First-principles data

Compound; Symmetry; Functional; Result; lab value
Mg2PtO4; Cmmm, #65; HSE06; calculated minimum direct energy gap 3.70 eV; -
HfTaOs2; Fm-3m, #225; PBE; net magnetization 0.00 μB/atom; -
MnMo2O4; Ima2, #46; r2SCAN; atomic volume 11.1 Å³/atom; -
MnP-type iron arsenide; Pnma, #62; r2SCAN; "density ρ 7.75 g/cm3; atomization energy per atom 3.87 eV/atom; DOS at EF 0.075 per eV per atom"; density 7.85 g/cm³ (300 K)